Simulation summary

a (112̄0)-oriented Cs₂NaBr₃ surface in P3̄m1, #164 (9.5 Å thick) was studied in HSE06@PBE, where its electron affinity equals 1.41 eV. a (010)-oriented NbVO₅ surface in Cm, #8 (5.6 Å thick) was studied in SCAN, where its electron affinity equals 5.16 eV. Within DFT (LDA), a (010)-oriented In₂Al₂PAs₃ surface in Cm, #8 (8.2 Å thick) is found to have an electron affinity of 4.28 eV. Within DFT (LDA), a (112̄0)-oriented KCaCO₃F surface in P6̄m2, #187 (5.2 Å thick) is found to have an electron affinity of 1.53 eV. a (100)-oriented PdSeS surface in Pca2₁, #29 (5.8 Å thick) was studied in WC, where its electron affinity equals 4.72 eV. a (100)-oriented Pb₂SSe surface in Pmn2₁, #31 (4.3 Å thick) was studied in hybrid DFT (HSE06), where its electron affinity equals 2.97 eV. A (001)-oriented surface of rutile (titanium(IV) oxide) (4.4 Å thick) was studied in DFT-PBE, where its electron affinity equals 3.88 eV. Experimentally, TiO2 (rutile, P42/mnm) has an electron affinity of 3.9 eV (approximate). A sheet of ScVAs2Br2 in Pm (1 layer) was studied in rev-vdW-DF2 (remark: doubtful), where its electron affinity equals 4.64 eV. a (110)-oriented Pb₃S₂Se surface in I4/mmm, #139 (9.1 Å thick) was studied in DFT-PBE, where its electron affinity equals 3.62 eV. Within hybrid DFT (HSE06), a (112̄0)-oriented Ga₃P₂Sb surface in P3m1, #156 (7.9 Å thick) is found to have an electron affinity of 3.86 eV. a (112̄0)-oriented HgZnSe₂ surface in P3m1, #156 (8.3 Å thick) was studied in DFT-PBE, where its electron affinity equals 4.29 eV. a (010)-oriented TiGeO₄ surface in Cmmm, #65 (6.4 Å thick) was studied in DFT-PBEsol, where its electron affinity equals 6.05 eV.